Computed values

In3Te4 (space group R-3m), point defect Se_Te (3-fold site), 1 in 16 / rVV10 / N(E) within ~0.4 eV of E_F: 0.321 states/eV per atom
SnSi2Ge3 (space group P3m1), point defect Si_Ge^0 (next to 3 Si and 1 Sn), 24-atom cell, from the pure elements / DFT-r2SCAN / defect formation enthalpy ΔH_f: 0.12 eV
β-silicon nitride (space group P63/m), (0001) slab, 4.3 Å film / DFT (LDA) / computed band gap: 1.24 eV; vs observed: bulk Si3N4 (amorphous): band gap = 5.0 eV (approximate value)
α-magnesium hydride, (1 0 0) slab, 11.2 Å film / DFT-HSE06 / E_vac − E_CBM: 2.44 eV
ordered Ba0.5Sr0.5HfO3 (space group P4/mmm) / revPBE (remark: doubtful: it includes the strain energy of another functional's geometry) / formation energy per atom: -3.38 eV per atom
RuIr (space group P-3m1), (10-10) slab, 9.4 Å film / DFT-r2SCAN / computed band gap: 0.00 eV
ordered Ge0.5Si0.5O2 (space group C2/m), (1 0 0) slab, 8.7 Å film / PBEsol+D3(BJ) / E_vac − E_CBM: 6.11 eV
ordered In0.5Ga0.5Se (space group P63mc), atomically thin sheet, 1 layer / PBE+D3(BJ) / m_e*: 0.16 m_0
ordered In0.6Ga0.4As (space group Cm), (0 1 0) slab, 8.5 Å film / DFT-PBE / computed band gap: 0.89 eV
In2AlSb3 (space group I-4m2), (100) surface, 6.8 Å film / PBE+D3 (remark: doubtful: it includes the strain energy of another functional's geometry) / specific surface energy: 0.58 J/m²
PtSTe (space group P63mc), sheet, 1 layer / PBE+D3(BJ) / cleaving energy: 1.11 J/m²
CsCl-type TiZn, (1 1 0) slab, 8.8 Å film / DFT-PBEsol / avg. NN distance r_NN: 2.691 Å / film thickness (nucleus to nucleus): 7.039 Å / minimum nearest-neighbour distance: 2.675 Å